Simulation summary

- tetragonal Pt₅PbSi (P4/mmm): r²SCAN unscreened Drude plasma frequency ħω_p 2.91 eV, minimum unscreened ħω_p over polarizations 2.70 eV, lowest plasmon energy 18.40 eV, −ε_1/ε_2 at 633 nm 0.03, solar absorptance α_s (opaque) 39 %, visible transmittance T_vis at a film thickness of 10 nm 13 %
- trigonal CuMn₂F₉ (P-3m1): r2SCAN+U C11 170 GPa, C12 68.6 GPa, C13 91.2 GPa, C33 146 GPa, C44 71.8 GPa, C14 -32.9 GPa